- YTiO3 (Pm-3m): DFT-PBEsol calculated bandgap energy 0.00 eV; vs experiment: YTiO3 (Pnma): band gap = 1.0 eV (Mott gap, approximate)